[RPBE ΔSCF on r2SCAN+rVV10 geometries] CoSi2(111) (bare, Si-Co-Si termination), surface Co atom (bonded to H and 7 Si, and to Al of the adsorbate; 0.4 Å below the adsorbate-free surface's top heavy atom) beside reacted AlHMe2 (split into CH3Al (on Co and Si), H (on Co and Si) and CH3 (on Si)), adsorbate coverage of 0.91 per nm² (remark: its lab check passed, but had no case like this; its calibration, in a metal, may not carry over; other products may be lower): core-level Co 2p3/2 binding energy (from the Fermi level, calibrated to one measured line) = 778.57 eV
[PBEsol ΔSCF on r2SCAN+rVV10 geometries] bare Co(0001), surface Co atom (bonded to H and 9 Co, and to S of the adsorbate; 0.2 Å above the adsorbate-free surface's top heavy atom; one of 2 alike) beside reacted H2S (split into S (on Co) and 2 × H (on Co)), coverage 1.19 per nm² (remark: its calibration, in a metal, may not carry over; other products may be lower; about the mean of a spin-split line): core-level Co 2p3/2 binding energy (from the Fermi level, calibrated to one measured line) = 778.24 eV